{"compound": "Al₄Ir₆Rh₃Ag₃", "space_group": "Cm", "system": "under 6 GPa", "method": "r2SCAN", "distance from Al to its farthest first-shell neighbor [angstrom]": 3.124, "volume change [%]": -2.567}
{"compound": "AuNi2InSn4", "space_group": "P-3m1", "method": "HSE06", "mean atomic volume [Å³ per atom]": 20.6}
{"compound": "SbInO₃", "space_group": "Cm", "method": "PBEsol", "remark": "doubtful: it relaxed to a cell whose proportions differ from the given one's by over 8%", "mean atomic volume [Å³ per atom]": 15.7}
{"compound": "Cd₇S₂Se₂Te₃", "space_group": "R3m", "method": "HSE06", "theoretical Eg (direct) [eV]": 0.879}
{"compound": "Mg2PbSnS4", "space_group": "P2/m", "method": "r2SCAN", "remark": "doubtful", "me* [m₀]": 0.33}
{"compound": "Cd₂Ba₂Sb₂O", "space_group": "I4/mmm", "system": "constrained to the Ba₂Sr₂Sb₂O lattice", "method": "N12", "theoretical band gap Eg [eV]": 0.00}
{"compound": "CaBe2Ge2-type Co₂UP₂", "method": "LDA", "net spin moment [Bohr magnetons per atom]": 0.41}
{"compound": "C₄Br₂F₆Te", "space_group": "C2/c", "system": "under 4.5 GPa", "method": "rev-vdW-DF2", "hole effective mass (harmonic mean over directions) [m₀]": 1.450}